{"compound": "HfC", "space_group": "P6_3/mmc, no. 194", "method": "DFT-PBEsol", "average volume per atom [Å³/atom]": 14.5}
{"compound": "ordered Si0.5Ge0.5C", "space_group": "P-6m2, no. 187", "method": "GFN1-xTB (tight binding)", "remark": "doubtful: it relaxed to a cell whose proportions differ from the given one's by over 8%; without LO-TO splitting", "highest optical phonon frequency at Γ [cm-1]": 882}